DFT results

ScAgTiS4 in Imma, Ga substituting for Ti, 1 in 4; DFT-HSE06; energy of substitution: 3.78 eV
Co2Fe7WVTi in Cm; DFT-r2SCAN (remark: doubtful); electronic density of states near the Fermi level (within about 0.4 eV): 0.895 states/eV per atom; spin polarization near the Fermi level: -73.77 %; largest on-site spin moment: 2.183 Bohr magnetons
Hg5MgSeTe5 in Cm, substitutional thallium on the mercury site (Tl_{Hg}) (site 4 of 5), dopant: Tl, 5%; DFT-r2SCAN; unit cell dimension a: 19.96 angstrom; lattice constant b: 4.615 angstrom; cell length c: 9.205 angstrom; ⟨d⟩ from the doped site to its 4 NNs: 2.963 angstrom; change in cell volume per atom: 0.891 %
VHfS2Se2 in Cm; HSE06+D3(BJ); calculated bandgap energy: 0.00 eV
SnIn4Ag3Sr2 in P-4m2, neutral strontium antisite on the indium site (Sr_{In}) (site 1 of 3), 30-atom supercell, elemental reference states; PET-MAD-S 1.6 (machine-learned potential); ΔEf: 0.52 eV
Mo2WGe6(010) in Immm, 12.3 Å thick film; HSEsol; electronic density of states near the Fermi level (within about 0.2 eV): 0.324 states/eV per atom
Rh3GeBi2 in Cm, substitutional lead on the bismuth site (Pb_{Bi}), 1/12 substitution; AM05; electronic density of states near the Fermi level (within about 0.4 eV): 0.545 states/eV per atom
Sn2CuAu in P3m1, substitutional indium on the tin site (In_{Sn}) (site 4 of 8), 1/24 substitution; DFT-r2SCAN; unit cell dimension a: 4.251 angstrom; cell length c: 21.12 angstrom; ⟨d⟩ from the doped site to its 6 NNs: 2.796 angstrom; change in cell volume per atom: -0.139 %
ordered In0.625Ga0.375Sb in P1, substitutional germanium on the gallium site (Ge_{Ga}) (site 3 of 3), 1/6 substitution; SCAN+rVV10 (remark: doubtful: it includes the strain energy of another functional's geometry); energy of substitution: 0.88 eV
SnCdCu2S2Se2 in C2, substitutional arsenic on the selenium site (As_{Se}), 1/8 substitution; DFT-HSE06; calculated maximum bandgap in the neighbourhood of the Fermi energy: 0.629 eV; calculated HOMO-LUMO energy gap ΔEHL: 0.000 eV
Cu2TeBr6 in R-3; DFT (LDA) (remark: doubtful); direction-averaged hole mass mh (harmonic mean): 2.018 mₑ
LaMg3 in P6_3/mmc; vdW-DF-C09; electronic density of states near the Fermi level (within about 0.2 eV): 0.951 states/eV per atom